AbbA CaB-stacked parallel PtS2-on-GaS heterobilayer, stacking written from the bottom layer up, anion sites capitalized, lattice mismatch fully accommodated by strain by rev-vdW-DF2 with spin-orbit coupling (remark: not checked against measurements) -> E_VBM − E_vac (top-side vacuum, k at 0.27 of Γ→K) -6.168 eV, fraction of the VBM probability density in layer 1 from the bottom 43 %, fraction of the VBM probability density in layer 2 from the bottom 57 %, vacuum-aligned CBM (top-side vacuum, 0.46 of the way from Γ to M) -4.799 eV, layer-projected weight of the conduction band minimum (CBM) on layer 1 from the bottom 3 %, layer-projected weight of the conduction band minimum (CBM) on layer 2 from the bottom 97 %
a 5-layer stack of WSe2 in AbA BcB CbC BaB AcA stacking, sites lettered from the bottom, anions in capitals by rev-vdW-DF2 (remark: not checked against measurements) -> VBM relative to the vacuum level above -5.166 eV, conduction band edge with respect to the vacuum level above the slab -4.136 eV
bilayer of PtSSe (S-Pt-Se from the bottom) on H-MoTe2 in AbA CbA stacking, stacking written from the bottom layer up, anion sites capitalized, lattice mismatch fully accommodated by strain by r2SCAN+rVV10 (remark: not checked against measurements) -> E_VBM(K) − E_vac (top side) -4.783 eV, fraction of the VBM probability density in layer 1 from the bottom 98 %, fraction of the VBM probability density in layer 2 from the bottom 2 %, energy of the conduction band bottom at 0.77 of the Γ-to-K line with the top-side vacuum level set to zero -4.173 eV, layer-projected weight of the conduction band minimum (CBM) on layer 1 from the bottom 8 %, layer-projected weight of the conduction band minimum (CBM) on layer 2 from the bottom 92 %
a bilayer of α-In2Se3 (fourfold side up) on α-In2Se3 (fourfold side down) in AbBcA BaCcB stacking, under a vertical pressure of 0.5 GPa, sites lettered from the bottom, anions in capitals by r2SCAN+rVV10 (remark: not checked against measurements; a layer's own planes slip at some shifts, so it may keep its form only by symmetry) -> VBM vs. upper vacuum level (at 0.30 of Γ→M) -5.277 eV, fraction of the VBM probability density in layer 1 from the bottom 56 %, fraction of the VBM probability density in layer 2 from the bottom 44 %, E_CBM(Γ) − E_vac (top side) -4.264 eV, layer-projected weight of the conduction band minimum (CBM) on layer 1 from the bottom 48 %, layer-projected weight of the conduction band minimum (CBM) on layer 2 from the bottom 52 %